Computed values

| crystal | space group | method | total magnetic moment per atom [μB/atom] |
|---|---|---|---|
| Nb$_8$Mo$_6$O$_7$ | P4/mmm, no. 123 | r2SCAN meta-GGA | 0.0 |